First-principles data

* Ge2SiN4 (space group Cc), point defect In_Ge (site 1 of 2), 1/8 substitution: LDA (remark: doubtful: it includes the strain energy of another functional's geometry) ΔE_sub 2.82 eV
* MgMnGe (space group P4/nmm), (100) surface, 7.8 Å film: GGA-PBE magnetic moment 0.81 Bohr magnetons per atom
* WMo, (001) film, about 9 Å thick ({110} on the underlying cubic axes): r²SCAN N(E) within ~0.2 eV of E_F 0.762 states/eV per atom
* W3S5Se, point defect V_S^× (site 5 of 5) in a sheet, supercell size: 27 atoms, reference: pure elements: GGA-PBEsol formation enthalpy 3.20 eV
* As (space group Cmce), 2D form, layer number N = 1: LDA CBM depth below vacuum 4.13 eV
* Ti2AsPCl2 (space group Pm): PBE+D3(BJ) mean interlayer spacing ⟨d⟩ 5.855 Å
* WC-type VN (space group P-6m2), (11-20) surface plane, d_slab = 6.8 Å: LDA theoretical E_gap 0.00 eV [experimental value: bulk VN (NaCl type, Fm-3m): band gap = 0 eV (a metal, no gap)]
* Al2B3P5 (space group Cm), (010) surface plane, d_slab = 3.4 Å: LDA CBM depth below vacuum 4.36 eV
* Sc3GaN4 (space group I4/mmm), (100) surface plane, d_slab = 11.2 Å: HSE theoretical E_g^dir 2.002 eV
* t-HfO2, point defect V_Hf^×, O-rich environment, 48 atoms per supercell: r2SCAN+D3(BJ)-ATM (remark: doubtful: it includes the strain energy of another functional's geometry) formation enthalpy 5.98 eV
* Cd3Zn2S3Se2 (space group R3m), (11-20) surface, 4.1 Å film: GGA-PBE CBM depth below vacuum 3.65 eV
* Ga2AlP2As (space group P3m1), neutral P-on-Al antisite, 24-atom cell: r²SCAN average outward displacement of the defect's nearest neighbors 0.024 Å, largest displacement of a host atom 0.062 Å